GeSi2O6 (space group C2) was studied in HSE, where its theoretical minimum direct band gap equals 6.925 eV. Within r²SCAN, ordered Sc0.5Ga0.25Al0.25N (space group Cm) is found to have a theoretical minimum direct band gap of 1.970 eV. CsCeO2 (space group P4/mmm) was studied in LDA (remark: doubtful), where its density of electronic states g(E) within roughly 0.2 eV on either side of the Fermi level equals 1.218 states/eV per atom and its electron spin polarization in an energy window around E_F equals 54.81 %. MnCoPtNi (space group Pmmm) was studied in PW91, where its net spin moment equals 1.06 μB per atom. Within r2SCAN+rVV10, titanium orthosilicate (space group Fmmm) is found to have a theoretical minimum direct band gap of 3.859 eV. ordered Hf0.4Zr0.6O2 (space group I4/mmm) (-1% biaxial strain in the (001) plane) was studied in GGA-PBEsol, where its conduction-band effective mass equals 0.77 m0. Within PET-OMat-S (machine-learned potential), CoPt3Si4 (space group Pm) is found to have a wavenumber of the lowest-lying optical phonon at the Brillouin zone centre (negative if imaginary) of 50.93 1/cm. Within PET-MAD-S 1.6 (machine-learned potential), ZrMoN2 (space group R-3m) is found to have a wavenumber of the lowest-lying optical phonon at the Brillouin zone centre (negative if imaginary) of -128.1 1/cm. ordered W0.5Mo0.5O3 (space group P2_1) (-3% biaxial strain in the (001) plane, other dimensions held) was studied in GGA-PBEsol, where its strain energy equals 15.08 meV/atom and its average in-plane stress (σ_xx + σ_yy)/2 (tensile > 0) equals -6.099 GPa. fcc cobalt monohydride was studied in GGA-PBEsol, where its density of electronic states g(E) within roughly 0.2 eV on either side of the Fermi level equals 0.601 states/eV per atom, its average v_F equals 3.673 10⁵ m/s, its electron spin polarization in an energy window around E_F equals -56.35 %, its Voigt–Reuss–Hill shear modulus equals 129.9 GPa, its polycrystalline Young's modulus (Hill) equals 329.7 GPa and its C11 equals 407.5 GPa. Within LDA, wurtzite aluminum arsenide (space group P6_3mc) (+4.5% shear strain between [0001] and [11-20]) is found to have a strain energy of 4.520 meV/atom and a shear stress τ of 1.426 GPa. ScGe2SbSe5 (space group P3m1) (+3% uniaxial strain along [1-100], other dimensions held) was studied in HSE, where its theoretical minimum direct band gap equals 1.026 eV. Within HSE, TiGe3O8 (space group Immm) is found to have a theoretical minimum direct band gap of 3.380 eV. AgAu2N (space group P4/mmm) (-0.5% biaxial strain in the (001) plane) was studied in GGA-PBEsol (remark: doubtful), where its unit cell dimension a equals 4.165 Å and its shortest N–neighbor distance in the first coordination shell equals 2.083 Å. Within r²SCAN, Co2NiSi6 (space group P-3m1) (remark: without LO-TO splitting) is found to have an ω_max(Γ) of 418 1/cm. Within PET-OMat-S+D3(BJ) (machine-learned potential), MgAlSe2I (space group P2/m) is found to have a cell volume per atom of 26.7 Å³ per atom. In4C2Ge (space group R3m) (at 2 GPa) was studied in rev-vdW-DF2, where its cell volume per atom equals 20.0 Å³ per atom. Within r²SCAN, ordered Ba0.5Sr0.5HfO3 (space group Imm2) (at 20 GPa) (remark: doubtful: two programs disagree under PBEsol) is found to have a shortest Ba–neighbor distance in the first coordination shell of 2.556 Å. molybdenum monoarsenide (space group P6_3/mmc) was studied in LDA, where its cell volume per atom equals 15.6 Å³ per atom. bismuth titanate (space group C2/m) (+1.6% biaxial strain in the (001) plane) was studied in PBE0, where its theoretical E_gap equals 3.90 eV. In experiments on unstrained Bi4Ti3O12 (phase not stated), the band gap is 3.1 eV. SnTi3N4Cl4 (space group Cmm2) was studied in vdW-DF-cx (remark: doubtful), where its direction-averaged hole mass m_h (harmonic mean) equals 0.546 m0. ordered Ge2.5Si0.5N4 (space group I-4) was studied in GGA-PBEsol, where its static dielectric constant equals 11.7. Within PET-OMAD-S (machine-learned potential), Sn3CGe2 (space group I-4m2) is found to have a ΔE_f of 0.44 eV per atom. Within GGA-PBE, YSc2AlN4 (space group R3m) is found to have a ΔE_f of -1.57 eV per atom.